Within r2SCAN, monoclinic FeOsP₈ (C2, #5) is found to have a density-of-states mass of the electrons of 1.068 mₑ, an electron mass in the lightest direction of 0.19 mₑ, an electron mass in the heaviest direction of 1.92 mₑ, an electrons' distance to the next band at their edge of 1.05 eV, a density-of-states mass of the holes of 0.622 mₑ and a hole mass in the lightest direction of 0.435 mₑ.
Within r2SCAN, monoclinic Li₄Ge₅O₁₂ (C2/c, #15) is found to have a density-of-states mass of the electrons of 0.39 mₑ, an electron mass in the lightest direction of 0.36 mₑ, an electron mass in the heaviest direction of 0.44 mₑ, an electrons' distance to the next band at their edge of 1.45 eV, a density-of-states mass of the holes of 3.92 mₑ and a hole mass in the lightest direction of 1.93 mₑ.
Within r2SCAN, monoclinic LiSr₂Fe₂N₃ (C2/c, #15) is found to have a density-of-states mass of the electrons of 4.09 mₑ, an electron mass in the lightest direction of 0.66 mₑ, an electron mass in the heaviest direction of 7.03 mₑ, an electrons' distance to the next band at their edge of 0.46 eV, a density-of-states mass of the holes of 1.76 mₑ and a hole mass in the lightest direction of 0.39 mₑ.
hexagonal ZnIn₂S₄ (P3m1, #156) was studied in r2SCAN+rVV10, where its density-of-states mass of the electrons equals 0.18 mₑ, its electron mass in the lightest direction equals 0.16 mₑ, its electron mass in the heaviest direction equals 0.20 mₑ, its electrons' distance to the next band at their edge equals 1.50 eV, its density-of-states mass of the holes equals 2.45 mₑ and its hole mass in the lightest direction equals 0.55 mₑ.
cubic AgYS₂ (Fd3̄m, #227) was studied in r2SCAN, where its density-of-states mass of the electrons equals 1.343 mₑ, its electron mass in the lightest direction equals 0.871 mₑ, its electron mass in the heaviest direction equals 0.871 mₑ, its electrons' distance to the next band at their edge equals 0.00 eV, its density-of-states mass of the holes equals 3.689 mₑ and its hole mass in the lightest direction equals 0.68 mₑ.
Within r2SCAN+rVV10, orthorhombic PdPt₃S₄ (Cmmm, #65) is found to have a density-of-states mass of the electrons of 1.06 mₑ, an electron mass in the lightest direction of 0.64 mₑ, an electron mass in the heaviest direction of 1.32 mₑ, an electrons' distance to the next band at their edge of 1.21 eV, a density-of-states mass of the holes of 2.17 mₑ and a hole mass in the lightest direction of 0.36 mₑ.
Within r2SCAN+rVV10, rhombohedral Ra₃SnSeS₃ (R3m, #160) is found to have a density-of-states mass of the electrons of 0.87 mₑ, an electron mass in the lightest direction of 0.51 mₑ, an electron mass in the heaviest direction of 0.74 mₑ, an electrons' distance to the next band at their edge of 0.46 eV, a density-of-states mass of the holes of 0.54 mₑ and a hole mass in the lightest direction of 0.49 mₑ.
Within r2SCAN, trigonal CaMn₂Bi₂ (P3̄m1, #164) is found to have a density-of-states mass of the electrons of 2.99 mₑ, an electron mass in the lightest direction of 0.77 mₑ, an electron mass in the heaviest direction of 2.04 mₑ, an electrons' distance to the next band at their edge of 0.72 eV, a density-of-states mass of the holes of 0.75 mₑ and a hole mass in the lightest direction of 0.30 mₑ.
Within r2SCAN, cubic Cs₃TlCl₄ (Pm3̄m, #221) is found to have a density-of-states mass of the electrons of 3.69 mₑ, an electron mass in the lightest direction of 0.848 mₑ, an electron mass in the heaviest direction of 0.848 mₑ, an electrons' distance to the next band at their edge of 0.00 eV, a density-of-states mass of the holes of 0.754 mₑ and a hole mass in the lightest direction of 0.808 mₑ.
Within r2SCAN+rVV10, trigonal CaMg₅Sb₂As₂ (P3̄m1, #164) is found to have a density-of-states mass of the electrons of 1.57 mₑ, an electron mass in the lightest direction of 0.27 mₑ, an electron mass in the heaviest direction of 1.56 mₑ, an electrons' distance to the next band at their edge of 0.37 eV, a density-of-states mass of the holes of 2.43 mₑ and a hole mass in the lightest direction of 0.84 mₑ.
monoclinic CaIn₂O₄ (Cm, #8) was studied in r2SCAN, where its density-of-states mass of the electrons equals 0.267 mₑ, its electron mass in the lightest direction equals 0.256 mₑ, its electron mass in the heaviest direction equals 0.294 mₑ, its electrons' distance to the next band at their edge equals 4.36 eV, its density-of-states mass of the holes equals 8.455 mₑ and its hole mass in the lightest direction equals 1.972 mₑ.
Within r2SCAN, double perovskite Sr₂GaTaO₆ (Fm3̄m, #225) is found to have a density-of-states mass of the electrons of 3.65 mₑ, an electron mass in the lightest direction of 1.45 mₑ, an electron mass in the heaviest direction of 1.45 mₑ, an electrons' distance to the next band at their edge of 0.00 eV, a density-of-states mass of the holes of 5.40 mₑ and a hole mass in the lightest direction of 1.88 mₑ.